Calculated properties

crystal & symmetry & system & theory & remark & result \\
\hline
Zr6AuGa & Pm-3, No. 200 & Si-for-Ga substitution (Si_Ga), substitution level 1/4 & HSE06 & - & electronic density of states near the Fermi level (within about 0.4 eV) 0.687 states/eV per atom \\
TiNbAl2 & I-4m2, No. 119 & Hg-for-Al substitution (Hg_Al) (site 1 of 2), substitution level 1/18 & r2SCAN & - & electronic density of states near the Fermi level (within about 0.4 eV) 0.603 states/eV per atom \\
Ca2Zn3Al & P6_3/mmc, No. 194 & Au-for-Zn substitution (Au_Zn), substitution level 1/18 & r2SCAN & - & electronic density of states near the Fermi level (within about 0.4 eV) 0.370 states/eV per atom \\
Zr3RuFe2 & P4/mmm, No. 123 & - & HSE06 & - & electronic density of states near the Fermi level (within about 0.4 eV) 0.448 states/eV per atom; DOS spin polarization near E_F -15.00 %; maximum atom-resolved spin moment 1.735 μB \\
CaAu5Ge2 & Immm & - & r2SCAN & - & electronic density of states near the Fermi level (within about 0.4 eV) 0.308 states/eV per atom \\
PdTe (palladium monotelluride) & R3m, No. 160 & Bi-for-Te substitution (Bi_Te), 16.7% Bi substitution & SCAN & - & electronic density of states near the Fermi level (within about 0.4 eV) 0.381 states/eV per atom \\
Mn4N3 & I4/mmm & Cr substituting for Mn (5-fold site), 1 in 20 & PBEsol & - & electronic density of states near the Fermi level (within about 0.4 eV) 0.626 states/eV per atom; DOS spin polarization near E_F 18.53 %; net μ_spin per cell 2.784 μB; maximum atom-resolved spin moment 2.506 μB \\
SrPdP & I41md & Cl substituting for P, 1 in 10 & r2SCAN-L & - & electronic density of states near the Fermi level (within about 0.4 eV) 0.423 states/eV per atom \\
Ti3Sn & Pm-3m, No. 221 & - & r2SCAN+D3(BJ)-ATM & - & electronic density of states near the Fermi level (within about 0.4 eV) 1.334 states/eV per atom \\
Pu2Ir3Rh3B4 & P6/mmm, No. 191 & Sc-for-Pu substitution (Sc_Pu) (next to 6 B, 2 Pu and 12 Rh), substitution level 1/4 & rVV10 & - & electronic density of states near the Fermi level (within about 0.4 eV) 0.939 states/eV per atom; DOS spin polarization near E_F 60.65 %; net μ_spin per cell 15.84 μB; maximum atom-resolved spin moment 4.844 μB \\
tetragonal yttrium dicarbide & - & P-for-C substitution (P_C), substitution level 1/16 & optB88-vdW & - & electronic density of states near the Fermi level (within about 0.4 eV) 0.264 states/eV per atom \\
Ca2Pd4SnGe3 & P-4m2 & As substituting for Ge (4-fold site), 1 in 12 & MS1 & - & electronic density of states near the Fermi level (within about 0.4 eV) 0.472 states/eV per atom \\
L11 PtCu & R-3m, No. 166 & Mg-for-Cu substitution (Mg_Cu), substitution level 1/16 & rev-vdW-DF2 & - & electronic density of states near the Fermi level (within about 0.4 eV) 0.522 states/eV per atom \\
monazite lanthanum chromate(V) & - & N-for-O substitution (N_O) (site 1 of 4), substitution level 1/16 & PBEsol & - & electronic density of states near the Fermi level (within about 0.4 eV) 0.366 states/eV per atom; DOS spin polarization near E_F 87.09 %; net μ_spin per cell 3 μB; maximum atom-resolved spin moment 0.753 μB \\
AuBi2Te & R-3m, No. 166 & neutral Te monovacancy (V_Te), 28-atom supercell & vdW-DF & - & electronic density of states near the Fermi level (within about 0.4 eV) 0.414 states/eV per atom \\
H4FeNBr3 & P63 & - & PBEsol & - & electronic density of states near the Fermi level (within about 0.4 eV) 0.363 states/eV per atom; DOS spin polarization near E_F -99.95 %; maximum atom-resolved spin moment 3.475 μB \\
fcc silver & - & substitutional Lu (Lu_Ag), substitution level 1/27 & PBEsol & - & electronic density of states near the Fermi level (within about 0.4 eV) 0.305 states/eV per atom \\
Hf2Nb2Se3STe4 & P1, No. 1 & - & LDA & doubtful: the average over energy may be far from the value at the Fermi level itself, and can even change the other way & electronic density of states near the Fermi level (within about 0.4 eV) 0.509 states/eV per atom \\
orthorhombic PtSi & Pnma & Be substituting for Pt, 1 in 16 & rMS-RPBEl & - & electronic density of states near the Fermi level (within about 0.4 eV) 0.237 states/eV per atom \\
Sr2PtPd3 & R-3m, No. 166 & Zn-for-Pt substitution (Zn_Pt), substitution level 1/4 & BEEF-vdW & - & electronic density of states near the Fermi level (within about 0.4 eV) 0.436 states/eV per atom \\
Sc2Ag3 & I4/mmm, No. 139 & Cd-for-Ag substitution (Cd_Ag) (next to 9 Ag and 5 Sc), substitution level 1/15 & optB88-vdW & - & electronic density of states near the Fermi level (within about 0.4 eV) 0.753 states/eV per atom \\
Co2AlSi2 & P-3m1, No. 164 & As-for-Co substitution (As_Co), substitution level 1/12 & BLYP & - & electronic density of states near the Fermi level (within about 0.4 eV) 0.299 states/eV per atom \\
Sc2ZrGaN & P4/mmm, No. 123 & neutral Zr interstitial (Zr_i), 30-atom supercell & optB86b-vdW & - & electronic density of states near the Fermi level (within about 0.4 eV) 0.559 states/eV per atom \\
LaTiPO & P4/nmm, No. 129 & - & mBEEF & - & electronic density of states near the Fermi level (within about 0.4 eV) 0.450 states/eV per atom \\